GaAs(110) with OH on all top-layer Ga sites and H on all top-layer As sites, one per site, recoil ejection of Ga(OH) from the surface, single trajectory, recoil energy 6.641 eV, whole Ga(OH) group kicked along the outward surface normal, 3 Ga–As bonds to the surface, group's Ga atom 1.94 Å below the topmost atom, 1.35 nm² cell, 0 K by r2SCAN molecular dynamics (remark: may be off, as the trajectory didn't conserve energy well) → net rise of the Ga(OH) over the first 167.8 fs 3.50 Å, net rise of the Ga(OH) over the first 232.3 fs 4.00 Å